First-principles data

With HSE, we obtain for a magnesium-on-silver substitution in AgGa6Sn [P4/mmm] (1/4 substitution) a N(E) within ~0.4 eV of EF of 0.318 states/eV per atom. Calculations on Hf2Ge [I4/mcm] with HISS yield a N(E) within ~0.4 eV of EF of 0.273 states/eV per atom. With r²SCAN, we obtain for W substituting for Sc in NiAs-type ScTe [P63/mmc] (5.56% W) a N(E) within ~0.4 eV of EF of 0.759 states/eV per atom. Calculations on a calcium-on-strontium substitution in ordered Sr2Sb0.5As0.5 [P4/mmm] (1/16 substitution) with r2SCAN-L yield a N(E) within ~0.4 eV of EF of 0.499 states/eV per atom. Calculations on Ti8Cd3Cu [C2/m] with GGA-PBEsol yield a N(E) within ~0.4 eV of EF of 0.844 states/eV per atom. Calculations on a neutral Kr interstitial in Ca6InO8 [Fm-3m] (30-atom cell) with r²SCAN yield a N(E) within ~0.4 eV of EF of 0.308 states/eV per atom. With r²SCAN, we obtain for a neutral scandium-on-aluminum antisite in ScHfAl4 [F-43m] (48-atom host supercell) a N(E) within ~0.4 eV of EF of 0.432 states/eV per atom. Calculations on Zr3Co2Sn3 [P-62m] with r²SCAN yield a N(E) within ~0.4 eV of EF of 0.641 states/eV per atom. Calculations on Ca5YAg3 [Amm2] with HSE yield a N(E) within ~0.4 eV of EF of 0.615 states/eV per atom. With HISS, we obtain for Ta substituting for Nb in NbSn5 [Pmma] (1 in 4) a N(E) within ~0.4 eV of EF of 0.341 states/eV per atom. Calculations on a neutral ruthenium-on-germanium antisite in Zr4Ru7Ge6 [Im-3m] (34-atom host supercell) with HSEsol yield a N(E) within ~0.4 eV of EF of 0.223 states/eV per atom. With r²SCAN, we obtain for Pt substituting for S (site 2 of 3) in Cu2C3S3 [P-1] (1 in 12) a N(E) within ~0.4 eV of EF of 0.239 states/eV per atom. With AM05, we obtain for ordered Sn0.25Ge0.25Si3.5C [Pm] a N(E) within ~0.4 eV of EF of 0.086 states/eV per atom. With r²SCAN, we obtain for WNiP [P-62m] a N(E) within ~0.4 eV of EF of 0.558 states/eV per atom. Calculations on a neutral aluminum-on-zinc antisite (site 1 of 3) in Sr2Zn4AlGe3 [P-4m2] (30-atom host supercell) with HSE yield a N(E) within ~0.4 eV of EF of 0.182 states/eV per atom. Calculations on Ta substituting for Cu in Au3Cu [Pm-3m] (1 in 8) with r²SCAN yield a N(E) within ~0.4 eV of EF of 0.402 states/eV per atom. Calculations on TaCoAl2 [P4/mmm] with r2SCAN+SOC yield a N(E) within ~0.4 eV of EF of 0.427 states/eV per atom. Calculations on a silver-on-nickel substitution in MgNiAu6 [P4/mmm] (1/4 substitution) with HISS yield a N(E) within ~0.4 eV of EF of 0.260 states/eV per atom. With v2-sregTM, we obtain for CuAgBrCl3 [P1] (remark: doubtful: a missing or small moment may come from starting with too little spin, or none) a N(E) within ~0.4 eV of EF of 0.637 states/eV per atom. Calculations on a neutral missing barium atom in Ba2GeTe5 [Cm] (32-atom host supercell) with MS1 yield a N(E) within ~0.4 eV of EF of 0.340 states/eV per atom. With DFT-LDA, we obtain for Sc2N [R-3m] a N(E) within ~0.4 eV of EF of 0.835 states/eV per atom. Calculations on a neutral missing calcium atom in Ca4InSb [P4/mmm] (24-atom host supercell) with HSE yield a N(E) within ~0.4 eV of EF of 0.365 states/eV per atom. Calculations on Sc2CoNiGa10 [P4/mmm] with HISS yield a N(E) within ~0.4 eV of EF of 0.247 states/eV per atom. Calculations on a niobium-on-hafnium substitution in ordered Hf1.5Zr0.5C [R-3m] (1/12 substitution) with r²SCAN yield a N(E) within ~0.4 eV of EF of 0.537 states/eV per atom. With HSE, we obtain for a lithium-on-palladium substitution in FeCoPd2P2 [P-4m2] (1/8 substitution) a N(E) within ~0.4 eV of EF of 0.287 states/eV per atom. Calculations on a zinc-on-cobalt substitution in NbRhCo4 [F-43m] (1/16 substitution) with GGA-PBEsol yield a N(E) within ~0.4 eV of EF of 1.276 states/eV per atom, a spin polarization near the Fermi level of -49.53 %, a cell spin magnetic moment of 19.94 μB and a largest local magnetic moment (spin contribution) of 1.382 μB. With vdW-DF2, we obtain for a molybdenum-on-manganese substitution (next to 12 Ni) in Mn2FeCo2Ni7 [P4mm] (1/8 substitution) a N(E) within ~0.4 eV of EF of 1.069 states/eV per atom, a spin polarization near the Fermi level of 8.52 %, a cell spin magnetic moment of 52.8 μB and a largest local magnetic moment (spin contribution) of 3.129 μB. With r2SCAN+SOC, we obtain for Nb4Mo5 [P-3m1] a N(E) within ~0.4 eV of EF of 0.545 states/eV per atom. Calculations on Zr3TaSe8 [C2/m] with rVV10 yield a N(E) within ~0.4 eV of EF of 0.342 states/eV per atom. Calculations on Ti3MoSi4 [Cmc2_1] with TPSS yield a N(E) within ~0.4 eV of EF of 0.587 states/eV per atom. Calculations on Zn25Cd2 [Cm] (far pair) with GGA-PBEsol yield a N(E) within ~0.4 eV of EF of 0.209 states/eV per atom and an energy of the pair relative to the two isolated defects of 0.014 eV. With r²SCAN, we obtain for Ni substituting for Rh in Nb2IrRh [P4/mmm] (25% Ni) a N(E) within ~0.4 eV of EF of 0.781 states/eV per atom.